compound & space group & system & method & result \\
\hline
thenardite (Na2SO4) & Fddd & +4.5% biaxial strain in the (001) plane & r2SCAN & CBM effective mass 0.53 m_e \\
ordered Ba$_{0.5}$Sr$_{0.5}$F$_2$ & P4/nmm, tetragonal & (001) biaxial strain, ε$_∥$ = +1%, ε$_⊥$ = 0 & HSE06@PBE & calculated E$_g$ (direct) 8.890 eV \\